DFT results

Al on Ti's site in amorphous TiN, mean over sites by r2SCAN (remark: not checked against measurements; a learned potential made the glass; some hops don't start from their lowest state; sites were chosen for an easy hop of the host's atom) → jump barrier into an adjacent titanium vacancy 0.55 eV